DFT results

Calculations on the band of the O-H stretch of OH bonded to In and Zr (mixed with the O-H stretch of OH bonded to Ga; one mode per cell) at the reacting site after the step O-ZrCl3* + H2O → O-ZrCl2(OH)* + HCl (earlier: ZrCl4 binds at O-H and loses Cl as HCl) on InGaZnO₄ (amorphous, surface OH: 6.9 nm⁻²) (1.2 nm² cell) with rev-vdW-DF2 (remark: one small patch, and a learned potential made the glass; other bonds also changed, which the equation doesn't show; the product may have lower forms) yield an average length of the stretching bonds of 0.972 angstrom.
With r2SCAN on r2SCAN+rVV10 geometries, we obtain for a C atom (bonded to 3 H and N; C-N 1.49 Å; one of 2 alike) of intact adsorbed Ta(NMe2)5 on bare, unpassivated (0001) surface of the α polymorph of Al₂O₃ (coverage 0.73 per nm²) (remark: partly dissociated, with a bond stretched by over 18%; at best metastable, as a reacted form is lower) a ground-state QTAIM charge of C of 0.30 e, a Bader charge of C with the core hole (hole charge included) of -0.81 e and a screening electrons gained by the adsorbate with the core hole (Bader count, which overstates charge transfer) of 0.10.